Compound  Symmetry  System  Method  Work function [eV]  lab value
(100) TlCu$_{2}$Se$_{2}$S surface  Cmc2$_{1}$  -  r²SCAN  5.6  -
(110) InSn$_{3}$Te$_{4}$ surface  P4/mmm  -  r²SCAN  4.3  -
(212) Fe$_{3}$Co surface  P4/mmm  -  r²SCAN  4.2  -
(111) L12 Ni$_{3}$Ge surface  -  -  r²SCAN  4.9  -
B19 AuCd  Pmma  (011) surface  r²SCAN  4.4  -
Ta3Al2Si4  C2  (001) surface  r²SCAN  4.1  -
(10$\bar{1}$2) DyZnGa surface  P6$_{3}$/mmc  -  r²SCAN  3.5  -
Fe5Al8  I-43m  (110) surface  r²SCAN  4.4  -
(10$\bar{1}$1) LaMg$_{2}$Bi$_{2}$ surface  P$\bar{3}$m1  -  r²SCAN  3.0  -
La3CoSi2  Pnma  (201) surface  r²SCAN  2.9  -
(111) CoIr$_{5}$ surface  Cmmm  -  r²SCAN  4.9  -
Zr2ReIn  Fm-3m  (111) surface  r²SCAN  4.0  -
(30$\bar{3}$1) CaCu5-type LaNi$_{5}$ surface  -  -  r²SCAN  3.7  LaNi5 (phase not stated): work function = 3.47 eV (1200 to 1450 K, thermionic, at maximum emission current, thermionic emission)
(113) MgNi$_{2}$Si$_{2}$ surface  Cmcm  spin polarization neglected  r²SCAN  4.3  -
Y5V2O12  P-1  (10-1) surface  r²SCAN+U  4.1  -
(131) ScNiSi$_{3}$ surface  Cmmm  spin polarization neglected  r²SCAN  4.4  -
(011) MnP-type NiSi surface  -  spin polarization neglected  r²SCAN  4.8  NiSi (Pnma): work function = 4.84 eV
NbAs2  C2/m  (10-1) surface  r²SCAN  5.1  -
(012) MnFeGa$_{2}$ surface  Pmmm  -  r²SCAN  4.6  -
(111) Ca$_{3}$LaH$_{8}$ surface  Pm$\bar{3}$m  -  r²SCAN  2.8  -
(116) Pd$_{5}$Au$_{2}$Sn surface  I4/mmm  -  r²SCAN  4.9  -
(11$\bar{2}$0) ScRh$_{3}$Al$_{2}$ surface  P$\bar{3}$m1  -  r²SCAN  4.4  -
ThRuSi2  P21/m  (010) surface  r²SCAN  3.9  -
(221) γ′-TaCo$_{3}$ surface  -  -  r²SCAN  4.6  -
(211) Nb$_{4}$FeP surface  P4/mcc  -  r²SCAN  4.1  -
Mn3Fe5  Cmmm  (131) surface  r²SCAN  4.0  -
(0001) HgTi$_{3}$N$_{2}$ surface  P6$_{3}$/mmc  -  r²SCAN  3.9  -
(11$\bar{2}$0) Co$_{4}$Ga$_{3}$Sn surface  R$\bar{3}$m  -  r²SCAN  4.6  -
Y3GeN2  P63/mmc  (10-10) surface  r²SCAN+rVV10  2.7  -
(100) ZrTa$_{3}$C$_{4}$ surface  I4/mmm  -  r²SCAN  3.3  -
Fe8Pt  I4/mmm  (101) surface  r²SCAN  3.9  -
Ti2Ge3  Cmce  (101) surface  r²SCAN  4.5  -